1. CsRbHgTe (F-43m): B3LYP onset of strong absorption (10 per μm) 3.000 eV, reflectance at 589 nm 19.18 %, refractive index at 589 nm 2.559, extinction coefficient at 589 nm 0.000, refractive index at 193 nm 2.203, extinction coefficient at 193 nm 0.702
2. tetragonal cesium mercury telluride (Cs2HgTe2) (I4/mmm): evGW0@r²SCAN onset of strong absorption (10 per μm) 4.523 eV, reflectance at 589 nm 9.617 %, refractive index at 589 nm 1.899, extinction coefficient at 589 nm 0.000, refractive index at 193 nm 1.081, extinction coefficient at 193 nm 1.308
3. cubic Pb6SiO8 (F-43m), constrained to the Sn6SiO8 lattice: LAK onset of strong absorption (10 per μm) 3.466 eV, reflectance at 589 nm 16.36 %, refractive index at 589 nm 2.358, extinction coefficient at 589 nm 0.000, refractive index at 193 nm 1.605, extinction coefficient at 193 nm 1.598
4. trigonal yttrium bismuth copper oxide (YBiCu2O4) (P-3m1), SL with (m, n) = (1, 1): DFT-r2SCAN onset of strong absorption (10 per μm) 2.605 eV, reflectance at 589 nm 21.04 %, refractive index at 589 nm 2.694, extinction coefficient at 589 nm 0.035, refractive index at 193 nm 1.859, extinction coefficient at 193 nm 1.247
5. tetragonal Na2PbOTe (P4/mmm): GW (G0W0@r²SCAN) onset of strong absorption (10 per μm) 1.077 eV, reflectance at 589 nm 36.14 %, refractive index at 589 nm 3.709, extinction coefficient at 589 nm 1.029, refractive index at 193 nm 1.585, extinction coefficient at 193 nm 1.268
6. tetragonal strontium hafnium sulfide (Sr2HfS4) (I4/mmm): DFT-r2SCAN onset of strong absorption (10 per μm) 2.479 eV, reflectance at 589 nm 24.49 %, refractive index at 589 nm 2.954, extinction coefficient at 589 nm 0.117, refractive index at 193 nm 2.139, extinction coefficient at 193 nm 1.363
7. monoclinic lithium gold oxide (LiAuO2) (C2/m): TASK onset of strong absorption (10 per μm) 2.791 eV, reflectance at 589 nm 18.00 %, refractive index at 589 nm 2.474, extinction coefficient at 589 nm 0.000, refractive index at 193 nm 1.683, extinction coefficient at 193 nm 0.796
8. tetragonal calcium mercury fluoride (CaHgF4) (P4/mmm): DFT-r2SCAN onset of strong absorption (10 per μm) 4.541 eV, reflectance at 589 nm 6.087 %, refractive index at 589 nm 1.655, extinction coefficient at 589 nm 0.000, refractive index at 193 nm 1.657
9. tetragonal potassium sodium lithium selenide (KNaLi2Se2) (P4mm): DFT-r2SCAN onset of strong absorption (10 per μm) 4.003 eV, reflectance at 589 nm 13.27 %, refractive index at 589 nm 2.146, extinction coefficient at 589 nm 0.000, refractive index at 193 nm 2.314, extinction coefficient at 193 nm 1.238
10. cubic intermetallic SrHfIrAl (F-43m): DFT-HSE06 onset of strong absorption (10 per μm) 1.893 eV, reflectance at 589 nm 57.65 %, refractive index at 589 nm 6.496, extinction coefficient at 589 nm 2.273, refractive index at 193 nm 1.482, extinction coefficient at 193 nm 2.377
11. tetragonal strontium silver selenide (SrAg2Se2) (I4/mmm): HSE12s onset of strong absorption (10 per μm) 2.301 eV, reflectance at 589 nm 28.76 %, refractive index at 589 nm 3.274, extinction coefficient at 589 nm 0.340, refractive index at 193 nm 2.189, extinction coefficient at 193 nm 1.694
12. cubic LaSeCl (F-43m): AM05 onset of strong absorption (10 per μm) 3.112 eV, reflectance at 589 nm 21.53 %, refractive index at 589 nm 2.731, extinction coefficient at 589 nm 0.000, refractive index at 193 nm 1.806, extinction coefficient at 193 nm 1.709
13. tetragonal KInF2Cl2 (P4/mmm): RS-DDH onset of strong absorption (10 per μm) 7.657 eV, reflectance at 589 nm 3.958 %, refractive index at 589 nm 1.497, extinction coefficient at 589 nm 0.000, refractive index at 193 nm 1.639, extinction coefficient at 193 nm 0.000
14. cubic Sn6SiO8 (F-43m): DFT-r2SCAN onset of strong absorption (10 per μm) 3.168 eV, reflectance at 589 nm 19.11 %, refractive index at 589 nm 2.554, extinction coefficient at 589 nm 0.014, refractive index at 193 nm 1.610, extinction coefficient at 193 nm 1.212
15. tetragonal ordered Mg0.25Zn0.75O (I4/mmm): DFT-r2SCAN onset of strong absorption (10 per μm) 3.969 eV, reflectance at 589 nm 12.28 %, refractive index at 589 nm 2.079, extinction coefficient at 589 nm 0.000, refractive index at 193 nm 2.315, extinction coefficient at 193 nm 0.743
16. cubic rubidium sodium scandium chloride (Rb2NaScCl6) (Fm-3m): DFT-r2SCAN onset of strong absorption (10 per μm) 4.737 eV, reflectance at 589 nm 7.640 %, refractive index at 589 nm 1.764, extinction coefficient at 589 nm 0.000, refractive index at 193 nm 2.003, extinction coefficient at 193 nm 0.584
17. α-sodium metaaluminate: LAK onset of strong absorption (10 per μm) 6.718 eV, reflectance at 589 nm 5.879 %, refractive index at 589 nm 1.640, extinction coefficient at 589 nm 0.000, refractive index at 193 nm 1.912, extinction coefficient at 193 nm 0.116; vs lab value: NaAlO2 (Pna21): refractive index 1.566 (at 589 nm)
18. trigonal KPS2 (P-3m1): DFT-HSE06 onset of strong absorption (10 per μm) 2.097 eV, reflectance at 589 nm 38.65 %, refractive index at 589 nm 4.226, extinction coefficient at 589 nm 0.491, refractive index at 193 nm 1.320, extinction coefficient at 193 nm 2.527
19. Mg5HgO6 (P-6m2): TASK onset of strong absorption (10 per μm) 6.177 eV, reflectance at 589 nm 6.181 %, refractive index at 589 nm 1.648, extinction coefficient at 589 nm 0.118, refractive index at 193 nm 1.794, extinction coefficient at 193 nm 0.179
20. tetragonal strontium tin sulfide (SrSn2S3) (I4/mmm): DFT-r2SCAN (remark: doubtful: the k-mesh, or the interpolation on it, may be too coarse) onset of strong absorption (10 per μm) 1.379 eV
21. tetragonal barium hafnium sulfide (Ba2HfS4) (I4/mmm): DFT-r2SCAN onset of strong absorption (10 per μm) 2.516 eV, reflectance at 589 nm 23.85 %, refractive index at 589 nm 2.907, extinction coefficient at 589 nm 0.073, refractive index at 193 nm 2.154, extinction coefficient at 193 nm 1.378
22. hexagonal magnesium cadmium oxide (Mg5CdO6) (P-6m2): TASK onset of strong absorption (10 per μm) 6.490 eV, reflectance at 589 nm 5.670 %, refractive index at 589 nm 1.625, extinction coefficient at 589 nm 0.000, refractive index at 193 nm 1.740, extinction coefficient at 193 nm 0.146
23. trigonal potassium yttrium sulfide (KYS2) (P-3m1): DFT-HSE06 onset of strong absorption (10 per μm) 4.251 eV, reflectance at 589 nm 13.84 %, refractive index at 589 nm 2.185, extinction coefficient at 589 nm 0.000, refractive index at 193 nm 2.462, extinction coefficient at 193 nm 0.790
24. LiSrSb (P63/mmc): DFT-r2SCAN onset of strong absorption (10 per μm) 2.300 eV, reflectance at 589 nm 33.82 %, refractive index at 589 nm 3.763, extinction coefficient at 589 nm 0.243, refractive index at 193 nm 1.074, extinction coefficient at 193 nm 1.939